We ran r2SCAN on Mg2PN3 (No. 36) and found that its net magnetic moment μ is 0.0 Bohr magnetons per atom.
We ran HSE06 on Cs4Zn3CrO8 (P-4) and found that its calculated bandgap is 2.3 eV.
We ran r2SCAN+rVV10 on Ga2TiS5 (P21/m) and found that its calculated bandgap is 1.0 eV.
We ran r2SCAN on Mn6AlSi (No. 123) and found that its formation energy per atom is -0.2 eV/atom.